At the DFT-LDA level, Mg2SnCdSe4 [C2/m] (remark: doubtful: it includes the strain energy of another functional's geometry) shows a ΔEf of -0.83 eV per atom.
According to optB86b-vdW, BaO4 [C2/c] (remark: doubtful: it includes the strain energy of another functional's geometry) has a ΔEf of -1.31 eV per atom.